Computed values

NiCoB2 (space group Pmn21), (100) slab, 7.4 Å film; DFT-PBEsol; D(E) averaged from about 0.2 eV below to about 0.2 eV above EF 0.615 states/eV per atom
CoSi2, slab cut parallel to the (110) plane, about 8 Å thick; DFT (LDA); D(E) averaged from about 0.2 eV below to about 0.2 eV above EF 0.663 states/eV per atom